O diffusion along the coincidence interface of Cu(111) with Al-terminated wurtzite AlN(0001), near-coincidence 13:9 cell, rotated through 13.9°, AlN layer under -2.2% and -2.2% in-plane strain by RPBE (remark: the same calculation in r2SCAN missed its lab check; an idealized interface) -> activation energy including any defect formation (along [-101]) 0.65 eV, activation energy including any defect formation (along [1-21]) 0.65 eV, activation energy in the easiest direction minus the bulk's 0.19 eV, activation energy in the easiest direction minus the bulk's, plus the segregation energy -2.38 eV
In diffusion along the coincident-site Cu(111)/Si3N4(0001) heterointerface (β-Si3N4), near-coincidence 9:1 cell, rotated through 0°, Si3N4 layer under -0.3% and -0.3% in-plane strain by DFT (PBEsol) (remark: the same calculation in r2SCAN missed its lab check; an idealized interface) -> activation energy including any defect formation (along [-101]) 1.80 eV, activation energy including any defect formation (along [1-21]) 1.80 eV, activation energy in the easiest direction minus the bulk's 0.01 eV, activation energy in the easiest direction minus the bulk's, plus the segregation energy -0.43 eV
Y diffusion in bulk fcc Ir by RPBE (remark: the same calculation in r2SCAN missed its lab check) -> activation energy including any defect formation 3.46 eV
boron diffusion along the (001) Σ5 twist boundary in fcc Rh by r2SCAN meta-GGA (remark: this method missed its lab check; may depend on the cell's width) -> activation energy including any defect formation (along [-130]) 1.38 eV